Simulation summary

V₂MnMo [P4/mmm, No. 123] / PET-OMat-S (machine-learned potential) / alloy formation enthalpy from the Pm-3m parent compounds VMo and VMn 56.25 meV atom⁻¹